Simulation summary

Ba3CaAg4Sn4 in C2; MS2 (remark: doubtful: it includes the strain energy of another functional's geometry); ΔE_mix vs. Imm2 BaAgSn and Imm2 CaAgSn 12.20 meV atom⁻¹